Calculated properties

We ran GGA-PBEsol on the Hg_Cd defect (next to 4 S) in CdS3SeZn3 (space group P3m1) (1 in 8) and found that its calculated widest gap near the Fermi level is 0.649 eV and its calculated gap between filled and empty levels is 0.649 eV.
When ordered LaSe1.75S0.25 (space group P1) is calculated with GGA-PBEsol, the volume is 24.6 Å³ per atom.
We ran DFT-LDA on the Cu_Nb^{×} defect (3-fold site) in CCuNb2S2 (space group P3m1) (24-atom cell, from the pure elements) and found that its formation energy is 3.65 eV.
We ran AM05 on the (100) facet of AlO6TaTi (space group P42nm) (4.6 Å film) and found that its ionization potential is 7.75 eV.
When the (001) surface of Ru3Rh2CoAl6 (space group Immm) (12.5 Å film) is calculated with WC (remark: doubtful: it includes the strain energy of another functional's geometry), the surface energy is 2.56 J/m².
We ran HSE on the (110) surface of Ag2Cu3Al8 (space group Cmmm) (20.5 Å film) and found that its calculated band gap is 0.00 eV.
We ran SCAN+rVV10 on the (110) facet of LaO6OsRb2 (space group Fm-3m) (12.1 Å film) (remark: doubtful: it includes the strain energy of another functional's geometry) and found that its surface energy is 0.97 J/m².
We ran r2SCAN+D4+SOC on a neutral Te-on-Se antisite (site 1 of 2) in Zn6S2Se3Te (space group P-4m2) (24-atom cell, from the pure elements) (remark: doubtful: it includes the strain energy of another functional's geometry) and found that its formation energy is 0.65 eV.
When the (11-20) facet of GdO2Rb (space group R-3m) (3.5 Å film) is calculated with HISS, the electron affinity is 1.02 eV.
We ran r²SCAN on Ba3Br4Cd4Sb4Sr (space group Pm) and found that its calculated band gap is 0.49 eV.
When the (10-10) facet of IrNi5 (space group P-62m) (15.0 Å film) is calculated with GGA-PBEsol, the surface energy is 2.50 J/m².
When the V_Te^{×} defect in HfSeTe (space group C2/m) (36-atom cell) is calculated with r²SCAN, the density of states within about 0.4 eV of the Fermi level is 0.317 states/eV per atom.
We ran SOGGA on ordered Hf0.5Ti0.5Ge2 (space group C2/m) (remark: doubtful: it includes the strain energy of another functional's geometry) and found that its formation energy is -0.43 eV per atom.
When the (010) facet of Ag2AsSe3 (space group Imm2) (6.0 Å film) is calculated with BLYP (remark: doubtful: it includes the strain energy of another functional's geometry), the surface energy is 0.15 J/m².
We ran GGA-PBEsol on the V_As^{×} defect (site 1 of 4) in Al2As7Ga5 (space group I-4m2) (28-atom cell, from the pure elements) and found that its formation energy is 2.79 eV.
We ran HSE on AsBaBiCu (space group P4/nmm) and found that its calculated band gap is 0.00 eV.
We ran optB88-vdW on the Au_Pd defect in Al3IrPd2Y3 (space group P31m) (1 in 6) (remark: doubtful: the average over energy may be far from the value at the Fermi level itself, and can even change the other way) and found that its density of states within about 0.4 eV of the Fermi level is 0.700 states/eV per atom.
We ran r²SCAN on the Hg_Ag defect in AgF6K (space group R-3m) (1 in 4) and found that its lattice constant a is 7.574 Å, its lattice constant c is 7.162 Å and its change in volume per atom is 1.236 %.
When the (111) facet of Ag2BPd6 (space group Fm-3m) (18.5 Å film) is calculated with r2SCAN+SOC, the work function is 4.89 eV.
We ran optB88-vdW on Ca3Cd4 (space group Immm) and found that its calculated band gap is 0.00 eV.
When Hf2O7PbZr (space group P21/m) is calculated with HSE (remark: doubtful: it includes the strain energy of another functional's geometry), the energy of mixing from PbZr3O7 and PbHf3O7 in the P21/m structure is -0.674 meV/atom.
When the (100) facet of AgGaLa6 (space group I4/mmm) (8.0 Å film) is calculated with HSEsol, the work function is 2.93 eV.
When the (100) facet of MnPt2Zr (space group I4/mmm) (10.0 Å film) is calculated with DFT-LDA (remark: doubtful: it includes the strain energy of another functional's geometry), the surface energy is 2.57 J/m².
We ran r²SCAN on the Si_N defect in NNa5O4W (space group Cmc21) (1 in 4) and found that its net spin moment of the cell is 1 μB and its largest spin moment on one atom is 0.283 μB.